DFT-r2SCAN gives the (121) facet of CdMgGe2P4 in I-4 a surface energy per unit area of 0.86 J/m².
DFT-r2SCAN predicts that the (110) facet of anti-Ruddlesden-Popper Ba4Sb2O has a surface energy per unit area of 0.49 J/m².
DFT-r2SCAN gives the (100) facet of PdNi2P in I-4 (nonmagnetic calculation) a surface energy per unit area of 1.50 J/m².
DFT-r2SCAN predicts that the (011) facet of SnCrCuSe4 in Imma (remark: may be polar) has a surface energy per unit area of 0.42 J/m².
DFT-r2SCAN gives the (20-21) surface of HoNiAl in P-62m (no spin) a surface energy per unit area of 1.52 J/m².
r²SCAN+rVV10 gives the (001) facet of Sn4Cu4Tb3 in Immm a surface energy per unit area of 1.52 J/m².
DFT-r2SCAN gives the (10-10) facet of ZnZr2C in P63/mmc a surface energy per unit area of 1.37 J/m².
r²SCAN+rVV10 gives the (101) surface of defect chalcopyrite HgGa2Se4 in I-4 a surface energy per unit area of 0.52 J/m².